Calculated properties

BaV<sub>4</sub>O<sub>6</sub> (#123), lattice fixed to that of BaNb<sub>4</sub>O<sub>6</sub> by PBEsol => calculated band-gap energy 0.0 eV
ScMnBr<sub>5</sub> (#15) by PBEsol => net magnetic moment μ 0.7 μB/atom
HfPdNi<sub>2</sub>Si<sub>4</sub> (#6), uniaxially strained by +2.4% along [001] by PET-OMat-S (machine-learned potential) => average volume per atom 14 A^3/atom
SmSnO (#129), lattice fixed to that of LuSnO by MACE-MPA-0 (machine-learned potential) => bulk modulus 105 GPa